First-principles data

- SrRuO3 [C2/m], (100) surface, ending in O over Sr: r²SCAN surface energy 0.82 J/m2
- YCa<sub>4</sub>S<sub>5</sub> [I4/mmm, no. 139], (110)-oriented surface, YCa4S5 termination above YCa4S5: r²SCAN surface energy 0.55 J/m2
- chalcostibite-type CuSbSe<sub>2</sub>, (100)-oriented surface, 2 Se termination above Sb: r2SCAN+rVV10 surface energy 0.53 J/m2
- Ru<sub>3</sub>Ca<sub>2</sub>O<sub>8</sub> [C2/m, no. 12], (110)-oriented surface, O termination above O and Ca: r²SCAN surface energy 1.08 J/m2
- K2NiF4-type Ba2RuO4 [I4/mmm], (110) surface, ending in half a plane of O over Ba2RuO2: r²SCAN surface energy 0.85 J/m2
- monoclinic CoGeO<sub>3</sub>, (001)-oriented surface, O termination above O, O and Ge: r2SCAN+U surface energy 1.31 J/m2
- HfSi [Cmcm, no. 63], (001)-oriented surface, HfSi termination above HfSi: r²SCAN surface energy 1.93 J/m2
- V<sub>12</sub>O<sub>29</sub> [C2/m, no. 12], (401)-oriented surface, O (out of VO) termination above O, V (out of VO) and O: r²SCAN surface energy 0.23 J/m2
- rutile-like CoC<sub>4</sub>N<sub>6</sub>, (100)-oriented surface, N (out of 3 N) termination above half a plane of C, 2 N (out of 3 N) and Co: r²SCAN surface energy 0.17 J/m2
- Cu<sub>3</sub>BiS<sub>4</sub> [I-42m, no. 121], (102)-oriented surface, S termination above BiCu<sub>3</sub>S<sub>2</sub>: r²SCAN surface energy 0.28 J/m2
- Pd<sub>5</sub>LaSi<sub>2</sub> [Immm, no. 71], (103)-oriented surface, Si termination above 2 Pd: r²SCAN surface energy 1.24 J/m2
- Zn<sub>3</sub>PtCa<sub>3</sub> [C2/m, no. 12], (100)-oriented surface, Ca termination above Zn: r²SCAN surface energy 0.77 J/m2
- EuBN2 [R-3c], (11-20) surface, ending in N over 2 Eu: r²SCAN surface energy 1.62 J/m2
- Mo<sub>2</sub>KO<sub>2</sub>Cl<sub>7</sub> [C2/c, no. 15], (110)-oriented surface, O (out of OCl) termination above Cl (out of OCl) and Mo: r2SCAN+U+rVV10 surface energy 0.12 J/m2
- Co<sub>2</sub>MgSi [P4/mmm, no. 123], (001)-oriented surface, half a plane of Mg termination above Co: r²SCAN surface energy 1.88 J/m2
- Ir<sub>2</sub>TaMg [I4/mmm, no. 139], (112)-oriented surface, Ir2TaMg termination above Ir2TaMg: r²SCAN surface energy 1.99 J/m2
- Ga<sub>2</sub>Rh<sub>2</sub>Sr [Fddd, no. 70], (001)-oriented surface, Rh termination above SrGa<sub>2</sub>: r²SCAN surface energy 1.67 J/m2
- D1a Ni<sub>4</sub>W, (110)-oriented surface, Ni termination above Ni and W: r²SCAN surface energy 2.91 J/m2
- CrOF [Pmmn, no. 59], (001)-oriented surface, F termination above Cr: r2SCAN+U+rVV10 surface energy 0.23 J/m2
- RhY<sub>6</sub>Te<sub>2</sub> [Pnma, no. 62], (100)-oriented surface, YTe termination above Y: r2SCAN+rVV10 surface energy 0.89 J/m2
- Pd<sub>5</sub>Sr<sub>4</sub>P<sub>5</sub> [Cmcm, no. 63], (010)-oriented surface, Pd termination above P: r²SCAN surface energy 0.95 J/m2
- wadsleyite (Mg<sub>2</sub>SiO<sub>4</sub>), (010)-oriented surface, half a plane of Mg termination above O: r²SCAN surface energy 1.97 J/m2
- Sn<sub>2</sub>Al<sub>2</sub>Ba<sub>3</sub> [Immm, no. 71], (011)-oriented surface, half a plane of Ba termination above Ba and Sn: r²SCAN surface energy 0.75 J/m2
- Ir<sub>3</sub>Si<sub>5</sub> [P2<sub>1</sub>/c, no. 14], (010)-oriented surface, half a plane of Ir<sub>2</sub>Si<sub>2</sub> termination above Si, 2 Ir, Si, Si, 2 Si, 2 Ir, Si, Si, Ir, 2 Si, 2 Si, Ir, Si, Si, 2 Ir, 2 Si, Si, Si, 2 Ir, Si, Ir<sub>2</sub>Si<sub>2</sub> and Si: r²SCAN surface energy 1.95 J/m2